[LDA] ordered Sn₀.₂Si₀.₈ (space group Cm), B atom occupying a Si lattice site (site 2 of 5), substitution level 1/24 (remark: doubtful: it includes the strain energy of another functional's geometry): substitution energy = 0.56 eV
[PBEsol] Sc₂Ni₉Ga (space group P4/mmm), Fe atom occupying a Ni lattice site (site 3 of 4), substitution level 1/36: substitution energy = 0.75 eV